r2SCAN+rVV10 predicts that Mn$_{2}$TaTe$_{6}$ (No. 12) has a magnetic moment at the Mn site of 3.79 μB and a magnetic moment at the Ta site of 0.31 μB. DFT (r2SCAN) gives UOs2 (P63/mmc) a magnetic moment at the U site of 1.81 μB. DFT (r2SCAN) gives Ti$_{6}$NbZn (No. 123) a magnetic moment at the Nb site of -0.46 μB. r2SCAN+U gives FrCe$_{2}$Br$_{8}$ (No. 2) a magnetic moment at the Ce site of 0.59 μB. r2SCAN+rVV10 gives Ba$_{6}$PtN (No. 162) a magnetic moment at the Ba site of 0.03 μB and a magnetic moment at the N site of 0.05 μB. r2SCAN+U+rVV10 predicts that Rb$_{2}$NaMnBr$_{6}$ (No. 225) has a magnetic moment at the Mn site of 4.13 μB and a magnetic moment at the Br site of -0.05 μB. r2SCAN+U gives MgTiSn(PO$_{4}$)$_{3}$ (No. 161) a magnetic moment at the Ti site of 0.71 μB. DFT (r2SCAN) gives Ag$_{6}$TiF$_{12}$ (No. 148) a magnetic moment at the Ag site of 0.22 μB. DFT (r2SCAN) predicts that Nb$_{4}$Fe$_{2}$N (No. 227) has a magnetic moment at the Fe site of 2.53 μB. DFT (r2SCAN) predicts that Co$_{2}$NiSi (No. 119) has a magnetic moment at the Ni site of 0.23 μB and a magnetic moment at the Si site of -0.05 μB. DFT (r2SCAN) gives Rh2Pd3Pt2 (P-1) a magnetic moment at the Rh site of 1.18 μB and a magnetic moment at the Pt site of 0.50 μB. DFT (r2SCAN) gives La$_{3}$Co$_{2}$Ge$_{7}$ (No. 65) a magnetic moment at the Co site of 0.54 μB. r2SCAN+rVV10 predicts that Tl3Ce3GeS8 (R-3m) has a magnetic moment at the Ce site of 0.40 μB. DFT (r2SCAN) gives Ce2Co15Al2 (R-3m) a magnetic moment at the Ce site of -0.83 μB and a magnetic moment at the Al site of -0.07 μB. r2SCAN+U gives KMn(HSO$_{4}$)(SO$_{4}$)·2H$_{2}$O (No. 1) a magnetic moment at the Mn site of 4.27 μB. r2SCAN+U predicts that UVF6 (Fm-3m) has a magnetic moment at the U site of 1.73 μB and a magnetic moment at the V site of 2.23 μB. r2SCAN+rVV10 predicts that GdPuBr$_{6}$ (No. 5) has a magnetic moment at the Gd site of 6.96 μB and a magnetic moment at the Pu site of -4.79 μB. DFT (r2SCAN) gives Fe2Zn (I4/mmm) a magnetic moment at the Fe site of 2.74 μB and a magnetic moment at the Zn site of -0.09 μB. DFT (r2SCAN) gives CoNi$_{3}$Pd$_{4}$ (No. 12) a magnetic moment at the Co site of 2.24 μB. r2SCAN+rVV10 gives SrPdBi (No. 194) a magnetic moment at the Pd site of 0.06 μB. r2SCAN+U predicts that SrPuO$_{4}$ (No. 12) has a magnetic moment at the Pu site of 2.08 μB. r2SCAN+rVV10 gives Cs$_{3}$UPu$_{2}$Se$_{6}$ (No. 12) a magnetic moment at the U site of 2.55 μB and a magnetic moment at the Pu site of 4.92 μB. r2SCAN+rVV10 gives KTl$_{2}$NpBr$_{6}$ (No. 14) a magnetic moment at the Np site of 3.76 μB. DFT (r2SCAN) predicts that Cu$_{2}$MnTi$_{3}$S$_{8}$ (No. 166) has a magnetic moment at the Cu site of -0.04 μB, a magnetic moment at the Mn site of 3.92 μB and a magnetic moment at the Ti site of 0.22 μB.